At the at 0 K, PBE level, rhombohedral BeLiB$_{3}$N$_{4}$ (R3m) shows a maximum clamped Pockels coefficient r^S of 4.46 pm/V, a maximum clamped electro-optic figure of merit n³r of 35.2 pm/V and a largest clamped electro-optic figure of merit n³r/ε with ε along the field of 5.84 pm/V. According to r²SCAN, an upper bound, orthorhombic strontium niobium oxide Sr$_{2}$Nb$_{2}$O$_{7}$ (Cmc2$_{1}$) has a polar well depth of 4.3 meV/atom and a ferroelectric switching barrier of 4.3 meV/atom. At the r²SCAN+rVV10 level, tetragonal palladium titanium telluride Pd$_{2}$TiTe$_{2}$ (I$\bar{4}$2d) shows a minimum optical vibrational frequency of 75 1/cm and a highest optical phonon frequency for q → 0 including the nonanalytic term of 251 1/cm. At the DFT (r2SCAN) level, LiThRuSn (F-43m) shows a volume per atom of 19.8 Å³/atom. According to r²SCAN+rVV10, rhombohedral KGe$_{2}$As$_{2}$ (R$\bar{3}$m) has a mass density of 4.33 g/cc, a ΔE vs. competing phases of 124 meV/atom, a cohesive energy of 3.24 eV atom⁻¹ and a density of states at the Fermi level of 0.19 per eV per atom. According to hybrid DFT (HSE06), monoclinic TlKCN$_{2}$ (Cm) has a theoretical band gap of 2.93 eV. According to DFT (r2SCAN), hexagonal lithium antimonide Li$_{5}$Sb (P6/mmm) has a lowest principal value of ρ$_{e}$-ph at 300 K from the r2SCAN functional of 22.07 μΩ·cm. According to r²SCAN+rVV10, orthorhombic ZrSCl (Pmmn) has a mass density of 3.93 g/cc, a ΔE vs. competing phases of 6 meV/atom, a cohesive energy of 5.43 eV atom⁻¹ and a density of states at the Fermi level of 0.36 per eV per atom.